Computed values

oxygen vacancy with 2 incorporated hydrogen atoms near the interface of amorphous HfO2 on amorphous InGaZn4O7, depth in a-InGaZn4O7 = 1.8 Å, relative to interface 1
functional: DFT-r2SCAN
remark: one site in one model; a lower structure may be missing; the passivant doesn't stay bonded at the defect; binding against interstitial H probably comes from the glass's unlike sites, not an attraction; not checked against measurements
E_B (bound if positive) relative to 2 separate interstitial H atoms at 5.8 Å in a-InGaZn4O7, for E_F = E_midgap(a-InGaZn4O7): 0.79 eV